DFT results

formula & case & theory & total magnetization of the cell [μB] & highest spin moment of any atom [μB] \\
\hline
antifluorite Na2Se & point defect As_Se, 1/8 substitution & rMGGAC & 1 & 0.353 \\